- a-La<sub>2</sub>Si<sub>2</sub>O<sub>7</sub>, reaction La-O + H2O → La-OH + H-O of one molecule with one La-O bond, unreacted molecule adjacent to a 2.16 Å bond picked for a low-energy TS, target La 6-fold coordinated by O, leaving O 3-fold by La at 127° and 138° to the bond: r²SCAN+rVV10 (remark: a learned potential made the glass; other bonds change too) interatomic distance from the attacked La center to the leaving-group O 2.17 Å, La–O distance (attacked atom to the molecule's O) 2.47 Å, d(O_molecule–H_transferred) 0.99 Å, O···H distance (leaving atom to transferred atom) 2.73 Å
- a-LaAlO<sub>3</sub>, reaction La-O + HF → La-F + H-O of one molecule with one La-O bond, at one 2.53 Å bond picked for a low transition state, with the attacked La bonded to 6 O, and the leaving O to 1 Al and 3 La at angles of 96°, 98° and 174° to the bond, in the product: r²SCAN+rVV10 (remark: a learned potential made the glass; other bonds change too; the molecule falls apart with no barrier; the attacked bond doesn't fully break) interatomic distance from the attacked La center to the leaving-group O 2.87 Å, La–F distance (attacked atom to the molecule's F) 2.62 Å, d(F_molecule–H_transferred) 1.78 Å, O···H distance (leaving atom to transferred atom) 0.98 Å